First-principles data

BaYAgSe₃ (110) (Cmcm, No. 63), 4.0 Å thin film by r2SCAN -> ionization potential 4.78 eV
FeCo₂Ni₂ (110) (I4mm, No. 107), 7.0 Å thin film by PBEsol -> specific surface energy 2.83 J m-2
WCo₈ (I4/mmm, No. 139) by r2SCAN-L (remark: doubtful: it includes the strain energy of another functional's geometry) -> E_f 0.08 eV per atom
Ta₂W₃ (0001) (R3̄m, No. 166), 13.9 Å thin film by PBEsol -> specific surface energy 4.23 J m-2
Fe₅Co₃ (I4/mmm, No. 139) by HSE06 (remark: doubtful: it includes the strain energy of another functional's geometry) -> E_f -0.31 eV per atom
Ti2Ge (P63/mmc), (11-20) surface, 13.4 Å film by LDA -> electron work function 4.37 eV
Pd₄Cu₃In₂ (100) (C2/m, No. 12), 8.0 Å thin film by MACE-MPA-0 (machine-learned potential) -> specific surface energy 1.21 J m-2
TiMo4 (R-3m), (0001) surface, 13.6 Å film by r2SCAN -> specific surface energy 2.97 J m-2
HfSn3S7Se (Cm), Sb substituting for S (site 5 of 7), 1 in 14 by PBEsol (remark: doubtful: it includes the strain energy of another functional's geometry) -> ΔE_sub 1.29 eV
SnSi₂Se₆ (C2/c, No. 15) by PET-MAD-S 1.6+D3(BJ) (machine-learned potential) -> cell volume per atom 26.8 Å^3/atom
Sc2BiS (R-3m), (11-20) surface, 7.6 Å film by PBEsol -> theoretical band-gap energy 0.00 eV
ZrSnPtS₆ (Cm, No. 8), neutral Zr vacancy (VZr), 36-atom host supercell by HSE06 -> theoretical gap between the highest occupied and lowest unoccupied levels 0.979 eV, net spin magnetization integrated over the cell 0.000 μB, maximum local spin moment 0.497 μB
HfGaS (P4/nmm, No. 129), neutral native S interstitial (Sᵢ), vs. pure elements, 48 atoms/cell by N12 (remark: doubtful: it includes the strain energy of another functional's geometry) -> formation energy E_f 0.94 eV
Pt3Ni4 (R3m), (11-20) surface, 4.0 Å film by PBEsol -> specific surface energy 2.39 J m-2
NiZnAs (P4/nmm, No. 129) by SevenNet-l3i5 (machine-learned potential) (remark: without LO-TO splitting) -> top zone-centre optical mode 258 1/cm
InBiTe (010) (Pnma, No. 62), 6.7 Å thin film by PBEsol -> ionization potential 4.07 eV
Sn3Si3CGe5 (Cm), neutral Sn vacancy (next to 1 C), 36-atom cell by r2SCAN (remark: doubtful: the result may have an error that comes from the set-up or the analysis) -> mean radial shift ⟨Δr⟩ of the defect's first neighbours (negative if inward) 0.287 Å
PdRhRu₁₂ (P2/m, No. 10) by r2SCAN+SOC (remark: doubtful: it includes the strain energy of another functional's geometry) -> formation energy referenced to the R3̄m phases of PdRu₆ and RhRu₆ 8.171 meV per atom
Ba₄CaInAl₅ (P6̄m2, No. 187) by r2SCAN -> lattice parameter a 6.041 Å, c-axis lattice parameter 10.91 Å
gamma-Cu₉Al₄, neutral Al vacancy (VAl) (11-fold site), 52-atom host supercell by r2SCAN -> mean radial shift ⟨Δr⟩ of the defect's first neighbours (negative if inward) -0.090 Å, largest host-atom relaxation distance 0.274 Å
Ti₃FeIr₂ (P4/mmm, No. 123) by BLYP -> electronic density of states near the Fermi level (within about 0.2 eV) 0.814 states/eV per atom
Ba₂SrPd₄Sn₃ (P4̄m2, No. 115), neutral Sn vacancy (VSn) (5-fold site), 30-atom host supercell by r2SCAN -> mean radial shift ⟨Δr⟩ of the defect's first neighbours (negative if inward) -0.150 Å, largest host-atom relaxation distance 0.294 Å
RuNiGaAl (Pmmm, No. 47), Sn at the Al position (SnAl), substituted fraction x = 1/8 by optB88-vdW -> electronic density of states near the Fermi level (within about 0.4 eV) 0.381 states/eV per atom
Mo₂S₂SeTe, nanosheet by r2SCAN (remark: doubtful) -> ionization potential 5.25 eV
Fe₂Ni₅ (R3̄m, No. 166) by PBEsol+DMFT -> largest screened d-shell local moment in the paramagnetic phase 1.806 μB, max. d-shell μ_inst 2.378 μB
Cd₈P₁₅Te (P1, No. 1) by PBEsol -> theoretical largest E_g near the Fermi energy 0.833 eV, theoretical gap between the highest occupied and lowest unoccupied levels 0.000 eV
GdPtSi (I41md), (110) surface, 4.3 Å film by PBEsol+SOC -> magnetization M 2.33 Bohr magnetons per atom
scheelite-type gadolinium orthovanadate, Cl at the O position (Cl_O), substituted fraction x = 1/16 by HSE12 (remark: doubtful) -> theoretical largest E_g near the Fermi energy 3.437 eV
NbPd₂ (110) (I4/mmm, No. 139), 4.7 Å thin film by HSEsol -> electron work function 4.68 eV
MgZrNb₂O₈ (P2, No. 3) by r2SCAN -> lattice parameter a 4.816 Å, cell length b 5.701 Å, c-axis lattice parameter 5.082 Å
Pt₂Cu (100) (Cmcm, No. 63), 3.8 Å thin film by r2SCAN+SOC -> theoretical band-gap energy 0.00 eV
Al2BP2As (I-4m2), Ge substituting for B, 1 in 5 by PBEsol -> theoretical largest E_g near the Fermi energy 0.466 eV, theoretical gap between the highest occupied and lowest unoccupied levels 0.000 eV